DFT results

Task: estimate the PBEsol result for TiMoC (space group Cm).
Answer: electron-phonon resistivity at 300 K 66.5 μΩ cm

Q: What does PBEsol give for WPtGe (space group P4/nmm)?
A: The atomic volume is 15.9 Å3/atom.

Task: estimate the HSE06 result for Ca2MgO3 (space group P-3m1).
Answer: ρ 3.444 g/cm3, ⟨d_NN⟩ 2.284 Å, lattice parameter a 3.258 Å, unit cell dimension c 7.996 Å and avg. NN distance at the Mg site (6 neighbors) 2.217 Å

Task: estimate the SevenNet-l3i5 (machine-learned potential) result for Sr2SnO2SeS (space group Cm).
Answer: polycrystalline shear wave velocity 2.069 km s⁻¹ and Debye characteristic temperature from elastic data 248.3 K

Q: What does WC give for Mg2Cd2SSe3 (space group P3m1) (+2% biaxial strain in the (11-20) plane, other dimensions held)?
A: The strain-induced change in total energy is 6.678 meV per atom and the mean in-plane normal stress in the tension-positive convention is 2.137 GPa.

Q: What does r2SCAN give for Ni₂WCu (space group P4/mmm)?
A: The Debye characteristic temperature from elastic data is 390.3 K.

Q: What does r2SCAN+D4 give for AuS₂I (space group C222₁)?
A: The E_form is -0.15 eV/atom.

Q: What does r2SCAN give for IrAg₂In₃ (space group P2/m)?
A: The density of states within about 0.2 eV of the Fermi energy is 0.389 states/eV per atom.

Task: estimate the SevenNet-0 (machine-learned potential) result for Sr₆SnPbNF (space group F-43m).
Answer: K_0 31 GPa

Q: What does PBEsol+D3(BJ) give for CdHg2Zn3S6 (space group Pmm2) (remark: doubtful: it includes the strain energy of another functional's geometry)?
A: The E_form is -0.61 eV/atom.

Task: estimate the r2SCAN result for ScGaAl₃As₅ (space group Imm2).
Answer: ρ 3.960 g/cm3, ⟨d_NN⟩ 2.480 Å, lattice parameter a 4.050 Å, b lattice parameter 4.050 Å, unit cell dimension c 29.16 Å and avg. NN distance at the Sc site (4 neighbors) 2.620 Å

Q: What does r2SCAN+rVV10 give for Zn3TeS2 (space group I212121) (+1% biaxial strain in the (001) plane)?
A: The calculated band gap E_g is 1.46 eV.